Si(110) surface with its remaining dangling bonds terminated by H, reaction SiH2Cl2(g) → SiHCl2* + H* (dissociative adsorption) at two bonded surface atoms (bare Ge and bare Ge), surface supercell of 1.25 nm² / RPBE//r2SCAN+rVV10 (remark: not checked against measurements) / adsorption energy before reaction (negative if bound): 0.27 eV / reaction energy (from the separated reactants to the product): -0.82 eV
gas-phase reaction TiI4 + HF → TiFI3 + HI / CCSD(T)//PBE0-D3(BJ) (remark: not checked against measurements) / reaction enthalpy at 298 K: -14.3 kJ/mol
WSi2 (I4/mmm), C11b structure, in shear on (011) along [100], other stresses relaxed / DFT (r2SCAN) (remark: past the first instability in r2SCAN) / strain energy (at 17.5% shear strain): 247.3 meV/atom / strain energy (at 19.2% shear strain): 287.8 meV/atom / strain energy (at 21% shear strain): 325.6 meV/atom
conversion of adsorbed NH3 and adsorbed iodine into adsorbed NH2 and adsorbed HI on Hf/N-terminated HfN(100) / harmonic transition-state theory on optB88-vdW//rev-vdW-DF2 (remark: the same calculation in rev-vdW-DF2 missed its lab check on barriers; the program warned about an electronic state; a lower path, on which other bonds change too, may exist; freeing the products takes more than this barrier; a lower minimum lies just before the saddle; probably too high; only an estimate, as no saddle converged; a reactant or product has no intact minimum) / log10 of the forward rate constant in s⁻¹ (200 °C, per site at unit coverages): -6.7 / log10 of the forward rate constant in s⁻¹ (300 °C, per site at unit coverages): -3.2 / log10 of the forward rate constant in s⁻¹ (400 °C, per site at unit coverages): -0.8
substrate-free ZrO2 film 8 cation layers thick, cut parallel to the (110) plane of the monoclinic P21/c crystal, pristine surface, (1×2) cell / r2SCAN+rVV10 (remark: not checked against measurements; the k-mesh can miss a band edge) / electron affinity (from the bulk band edge, mean of both faces): 1.94 eV
a single Au adatom on Cu(111) under 1.5% of biaxial tension / r2SCAN+rVV10 / distance to the nearest Cu atom (at the easiest hop's saddle): 2.44 Å / height above the clean surface's outermost atom (at the easiest hop's saddle): 1.96 Å / Bader charge (at the easiest hop's saddle): -0.34 e / magnitude of its Hirshfeld spin moment (at the easiest hop's saddle): 0.00 μB
Sc-doped layered hexagonal GaN (25% of cation sites, layers held flat), wz (0001) in-plane lattice, ε_∥ = -2%, 1 SQS, Ga36Sc12N48 / DFT (r2SCAN) (remark: not checked against measurements) / lattice constant a: 3.208 Å / lattice constant c: 5.236 Å
the reaction N2* → 2 N* on Ir(111) precovered with 13.6 F per nm², 1.03 nm² cell / harmonic transition-state theory on rev-vdW-DF2 (remark: this method missed its lab check on clean surfaces' barriers; the barrier may be too high, as the path starts above the reactants' lowest state) / log10 of the forward rate constant in s⁻¹ (200 °C): -26.6 / log10 of the forward rate constant in s⁻¹ (300 °C): -19.8 / log10 of the forward rate constant in s⁻¹ (400 °C): -15.0 / log10 of the backward rate constant in s⁻¹ (300 °C, per site at unit coverages): 4.2 / log10 of the reaction probability per collision from the gas (300 °C, if the layer doesn't block it): -27.3
amorphous InGaZnO4 (cooled at 3 K/ps), In atom (bonded to 5 O; 3.41 Å from the defect) at an O vacancy (charge +2; the missing O was bonded to 1 In and 2 Ga; nearest metals Ga at 2.4 Å, Zn at 2.7 Å, Ga at 2.7 Å, In at 2.8 Å and Zn at 2.8 Å) / DFT (r2SCAN) (remark: such values missed their lab check, which had only other elements; a learned potential made the glass) / quadrupole coupling C_Q of ¹¹⁵In: 108 MHz / field-gradient asymmetry η: 0.35
bare AlN(10-10), Al atom (bonded to 2 C and Cl, and to N of the surface) of intact adsorbed AlMe2Cl, coverage 1.08 per nm² / r2SCAN ΔSCF on r2SCAN+rVV10 geometries (remark: not checked against measurements; at best metastable, as a reacted form is lower) / core-level Al 2p3/2 binding-energy shift (relative to Al bonded to 2 C and Cl in gaseous AlMe2Cl): -0.92 eV / initial-state part of the Al 2p3/2 shift (relative to Al bonded to 2 C and Cl in gaseous AlMe2Cl): 0.65 eV / final-state (screening) part of the Al 2p3/2 shift (relative to Al bonded to 2 C and Cl in gaseous AlMe2Cl): -1.57 eV
C at the Σ7 (321)[-111] symmetric tilt grain boundary in fcc Rh, one solute atom per 0.81 nm² / RPBE (remark: only its sign in r2SCAN was checked against measurements) / Rice-Wang change in the work of separation per solute atom (negative if embrittling) (solute at its most stable site on either fracture surface): -0.62 eV
clean Ru(0001) surface, reaction AlMe3 → AlMe2* + Me* (AlMe3 = trimethylaluminium) at a full inhibitor layer of butanethiol (bound by BuSH → C4H9S* + ½ H2; 5.7 per nm²), less one molecule per cell,, cell footprint 1.57 nm², gas pressure set to 10 Pa / transition-state theory on r2SCAN+rVV10 (remark: not checked against measurements; from a constrained structure, not a true saddle; the top may be a constrained point on the way into the layer; with estimated vibrations) / log10 of the prefactor of the reaction from the adsorbed state in s⁻¹ (250 °C): 12.1 / log10 of the rate constant of the reaction from the adsorbed state in s⁻¹ (250 °C): 10.8